- ScGaAlN3 (space group No. 107), at p = 7.5 GPa: DD-PBE0 calculated band gap 1.46 eV
- MgY2HfO6 (space group No. 148): r2SCAN meta-GGA electron effective mass 0.71 m0
- BaLaBS4 (space group C2/m): EV93 (remark: doubtful) directionally averaged hole effective mass (harmonic mean) 1.069 m0
- Ta2NbW3C3 (space group No. 156): HSE06 hybrid DFT (remark: doubtful: it includes the strain energy of another functional's geometry) E_f -0.41 eV atom⁻¹